Calculated properties

| Crystal | Symmetry | System | Theory | Result |
|---|---|---|---|---|
| SnGeSi2O8 | Cmm2 | neutral O interstitial, 24-atom cell, from the pure elements | DFT (PBEsol) | ΔE_f 2.64 eV |
| monoclinic FeNi2B3 | No. 12 | - | DFT (PBE) | electronic density of states near the Fermi level (within about 0.4 eV) 0.449 states/eV per atom; spin polarisation near the Fermi level -16.43 %; max. atomic spin moment m_s 0.710 μB |